Ba2GdInSe5 (space group Cmc21) was studied in r2SCAN+rVV10, where its mean net atomic charge of Ba from Bader analysis equals 1.46 e, its mean net atomic charge of Gd from Bader analysis equals 1.85 e, its mean net atomic charge of In from Bader analysis equals 1.09 e and its mean net atomic charge of Se from Bader analysis equals -1.17 e.
FeNi2Zn (space group Pmmm) was studied in r2SCAN, where its mean net atomic charge of Fe from Bader analysis equals 0.40 e, its mean net atomic charge of Ni from Bader analysis equals -0.29 e and its mean net atomic charge of Zn from Bader analysis equals 0.19 e.
AuAg₂Ca (space group P2₁/c) was studied in r2SCAN, where its mean net atomic charge of Ca from Bader analysis equals 1.43 e, its mean net atomic charge of Ag from Bader analysis equals -0.28 e and its mean net atomic charge of Au from Bader analysis equals -0.86 e.
Sn₂RuY₃ (space group Pnma) was studied in r2SCAN, where its mean net atomic charge of Y from Bader analysis equals 1.57 e, its mean net atomic charge of Ru from Bader analysis equals -1.64 e and its mean net atomic charge of Sn from Bader analysis equals -1.53 e.
Within r2SCAN, Al₂InRh₂NiHf₃ (space group Amm2) is found to have a mean net atomic charge of Hf from Bader analysis of 1.59 e, a mean net atomic charge of Ni from Bader analysis of -2.31 e, a mean net atomic charge of Rh from Bader analysis of -2.29 e, a mean net atomic charge of In from Bader analysis of -0.25 e and a mean net atomic charge of Al from Bader analysis of 1.18 e.
Within r2SCAN, Sn₁₂LaCa₃ (space group P4/mmm) is found to have a mean net atomic charge of Ca from Bader analysis of 1.33 e, a mean net atomic charge of La from Bader analysis of 1.34 e and a mean net atomic charge of Sn from Bader analysis of -0.44 e.
Within r2SCAN, AlZn₃Sc₃ (space group Imm2) is found to have a mean net atomic charge of Sc from Bader analysis of 1.39 e, a mean net atomic charge of Zn from Bader analysis of -1.39 e and a mean net atomic charge of Al from Bader analysis of 0.02 e.
Within r2SCAN, Ga₄PdSc (space group Cmcm) is found to have a mean net atomic charge of Sc from Bader analysis of 1.54 e, a mean net atomic charge of Pd from Bader analysis of -1.14 e and a mean net atomic charge of Ga from Bader analysis of -0.10 e.
Within r2SCAN+rVV10, CaSb₂Te₄ (space group R3̄m) is found to have a mean net atomic charge of Ca from Bader analysis of 1.43 e, a mean net atomic charge of Sb from Bader analysis of 0.67 e and a mean net atomic charge of Te from Bader analysis of -0.70 e.
AgIrCa₆Sr₂ (space group Fm3̄m) was studied in r2SCAN, where its mean net atomic charge of Sr from Bader analysis equals 0.64 e, its mean net atomic charge of Ca from Bader analysis equals 1.01 e, its mean net atomic charge of Ir from Bader analysis equals -4.45 e and its mean net atomic charge of Ag from Bader analysis equals -2.89 e.
SnPd₉Fe₂ (space group P4/mmm) was studied in r2SCAN, where its mean net atomic charge of Fe from Bader analysis equals 0.85 e, its mean net atomic charge of Pd from Bader analysis equals -0.28 e and its mean net atomic charge of Sn from Bader analysis equals 0.87 e.
MnGeO₄ (space group I4₁md) was studied in r2SCAN+U, where its mean net atomic charge of Mn from Bader analysis equals 2.07 e, its mean net atomic charge of Ge from Bader analysis equals 2.59 e and its mean net atomic charge of O from Bader analysis equals -1.17 e.
Within r2SCAN, Zn₂Pd₉Nb (space group P4/mmm) is found to have a mean net atomic charge of Nb from Bader analysis of 1.57 e, a mean net atomic charge of Pd from Bader analysis of -0.29 e and a mean net atomic charge of Zn from Bader analysis of 0.54 e.
Within r2SCAN, InPdSr (space group C2/m) is found to have a mean net atomic charge of Sr from Bader analysis of 1.36 e, a mean net atomic charge of Pd from Bader analysis of -1.01 e and a mean net atomic charge of In from Bader analysis of -0.35 e.
layered lithium chromite was studied in r2SCAN+U, where its mean net atomic charge of Li from Bader analysis equals 0.91 e, its mean net atomic charge of Cr from Bader analysis equals 1.81 e and its mean net atomic charge of O from Bader analysis equals -1.36 e.
CaPtP (space group P-6m2) was studied in r2SCAN, where its mean net atomic charge of Ca from Bader analysis equals 1.47 e, its mean net atomic charge of Pt from Bader analysis equals -0.94 e and its mean net atomic charge of P from Bader analysis equals -0.53 e.
Within r2SCAN, La4Ni2Cu5 (space group P2/m) is found to have a mean net atomic charge of La from Bader analysis of 1.34 e, a mean net atomic charge of Ni from Bader analysis of -0.82 e and a mean net atomic charge of Cu from Bader analysis of -0.74 e.
Within r2SCAN+rVV10, PtH₂Br₄ (space group P1̄) is found to have a mean net atomic charge of Pt from Bader analysis of 0.37 e, a mean net atomic charge of H from Bader analysis of 0.28 e and a mean net atomic charge of Br from Bader analysis of -0.23 e.
Within r2SCAN, Sn₅Ir₃Y₂ (space group Cmc2₁) is found to have a mean net atomic charge of Y from Bader analysis of 1.70 e, a mean net atomic charge of Ir from Bader analysis of -1.62 e and a mean net atomic charge of Sn from Bader analysis of 0.29 e.
Mn2Ge (space group P-62m) was studied in r2SCAN, where its mean net atomic charge of Mn from Bader analysis equals 0.45 e and its mean net atomic charge of Ge from Bader analysis equals -0.89 e.
FeNF2 (space group C2/m) was studied in r2SCAN+U+rVV10, where its mean net atomic charge of Fe from Bader analysis equals 1.59 e, its mean net atomic charge of N from Bader analysis equals 0.00 e and its mean net atomic charge of F from Bader analysis equals -0.80 e.
BaCuSb3 (space group Cmcm) was studied in r2SCAN+rVV10, where its mean net atomic charge of Ba from Bader analysis equals 1.31 e, its mean net atomic charge of Cu from Bader analysis equals -0.10 e and its mean net atomic charge of Sb from Bader analysis equals -0.40 e.
Ga₂Au₁₂Ag₅ (space group C2/m) was studied in r2SCAN, where its mean net atomic charge of Ag from Bader analysis equals 0.25 e, its mean net atomic charge of Au from Bader analysis equals -0.24 e and its mean net atomic charge of Ga from Bader analysis equals 0.79 e.
Cs2La2ZrSe6 (space group C2/m) was studied in r2SCAN+rVV10, where its mean net atomic charge of Cs from Bader analysis equals 0.80 e, its mean net atomic charge of La from Bader analysis equals 1.84 e, its mean net atomic charge of Zr from Bader analysis equals 2.09 e and its mean net atomic charge of Se from Bader analysis equals -1.23 e.